When 3L-WS2 in the AbA-BcB-CbC configuration (atomic planes listed from the bottom, A/B/C for anions and a/b/c for cations) is calculated with rev-vdW-DF2 with spin-orbit coupling (remark: not checked against measurements), the fraction of the CBM state localized on layer 2 from the bottom is 45 % and the fraction of the CBM state localized on layer 3 from the bottom is 10 %.

We ran rev-vdW-DF2 with spin-orbit coupling on a 3-layer stack of MoSi2N4 in AbBcBbA BcCaCcB CbBaBbC stacking (atomic planes listed from the bottom, A/B/C for anions and a/b/c for cations) (remark: not checked against measurements) and found that its fraction of the CBM state localized on layer 2 from the bottom is 50 % and its fraction of the CBM state localized on layer 3 from the bottom is 50 %.

We ran r²SCAN+rVV10 on a 3-layer stack of H-MoTe2 in AbA CaC AbA stacking (sites lettered from the bottom, anions in capitals) (remark: not checked against measurements) and found that its fraction of the CBM state localized on layer 2 from the bottom is 57 % and its fraction of the CBM state localized on layer 3 from the bottom is 22 %.

We ran rev-vdW-DF2 with spin-orbit coupling on the MoSe2/MoSe2/WSe2 trilayer (bottom to top) with AbA BaB AbA stacking (registry given bottom first, anions in caps, strained to a shared lattice constant a) (remark: not checked against measurements) and found that its fraction of the CBM state localized on layer 2 from the bottom is 51 % and its fraction of the CBM state localized on layer 3 from the bottom is 14 %.

When a stack of α-In2Se3-type In2S3 (fourfold side up), α-In2Se3-type In2S3 (fourfold side down) and α-In2Se3-type In2S3 (fourfold side down) (bottom to top) in AcBbA BaAcB AbBcA stacking (atomic planes listed from the bottom, A/B/C for anions and a/b/c for cations) is calculated with r²SCAN+rVV10 (remark: not checked against measurements; rough, as the gap is nearly or fully closed), the fraction of the CBM state localized on layer 2 from the bottom is 52 % and the fraction of the CBM state localized on layer 3 from the bottom is 3 %.

When a three-layer MoS2/WS2/MoS2 van der Waals heterostructure in the AbA CaC AcA configuration (listed from the bottom up) (registry given bottom first, anions in caps, strained to a shared lattice constant a) is calculated with HSE06 on r²SCAN+rVV10 geometries (remark: not checked against measurements), the fraction of the CBM state localized on layer 2 from the bottom is 0.00 % and the fraction of the CBM state localized on layer 3 from the bottom is 100 %.

We ran rev-vdW-DF2 with spin-orbit coupling on a stack of α-In2Se3 (fourfold side down), α-In2Se3 (fourfold side down) and α-In2Se3 (fourfold side up) (bottom to top) in AbBcA CaAbC BaCcB stacking (sites lettered from the bottom, anions in capitals) (remark: not checked against measurements; rough, as the gap is nearly or fully closed) and found that its fraction of the CBM state localized on layer 2 from the bottom is 58 % and its fraction of the CBM state localized on layer 3 from the bottom is 36 %.

When a 3-layer stack of InSe in AbbA BccB CbbC stacking (atomic planes listed from the bottom, A/B/C for anions and a/b/c for cations) is calculated with rev-vdW-DF2 with spin-orbit coupling (remark: not checked against measurements), the fraction of the CBM state localized on layer 2 from the bottom is 36 % and the fraction of the CBM state localized on layer 3 from the bottom is 32 %.

When a 3-layer stack of WSe2 in AbA BcB AbA stacking (sites lettered from the bottom, anions in capitals) is calculated with HSE06 on r²SCAN+rVV10 geometries (remark: not checked against measurements), the fraction of the CBM state localized on layer 2 from the bottom is 42 % and the fraction of the CBM state localized on layer 3 from the bottom is 29 %.

We ran rev-vdW-DF2 with spin-orbit coupling on 3-layer MoS2 with AbA BaB AbA stacking (atomic planes listed from the bottom, A/B/C for anions and a/b/c for cations) (remark: not checked against measurements) and found that its fraction of the CBM state localized on layer 2 from the bottom is 55 % and its fraction of the CBM state localized on layer 3 from the bottom is 23 %.

We ran rev-vdW-DF2 with spin-orbit coupling on a stack of α-In2Se3-type Ga2Se3 (fourfold side up), α-In2Se3-type Ga2Se3 (fourfold side down) and α-In2Se3-type Ga2Se3 (fourfold side up) (bottom to top) in AcBbA BcCaB CbAaC stacking (atomic planes listed from the bottom, A/B/C for anions and a/b/c for cations) (remark: not checked against measurements) and found that its fraction of the CBM state localized on layer 2 from the bottom is 41 % and its fraction of the CBM state localized on layer 3 from the bottom is 27 %.

We ran rev-vdW-DF2 with spin-orbit coupling on 3L MoSe2 (AbA-BcB-CaC) (atomic planes listed from the bottom, A/B/C for anions and a/b/c for cations) (remark: not checked against measurements) and found that its fraction of the CBM state localized on layer 2 from the bottom is 46 % and its fraction of the CBM state localized on layer 3 from the bottom is 16 %.